{"formula": "gas-phase reaction GaH3 + HF → GaH2F + H2", "xc": "ωB97M-V//PBE0-D3(BJ)", "remark": "not checked against measurements; the barrier from the reactants' complex may be much higher", "apparent enthalpy barrier of the single step at 298 K, relative to infinitely separated reactants [kJ mol⁻¹]": 17.2, "Gibbs free energy of activation at 298 K and 1 bar (one step, relative to separated reactants) [kJ mol⁻¹]": 54, "Gibbs free energy of activation at 500 K and 1 bar (one step, relative to separated reactants) [kJ mol⁻¹]": 79, "Gibbs free energy of activation at 700 K and 1 bar (one step, relative to separated reactants) [kJ mol⁻¹]": 105}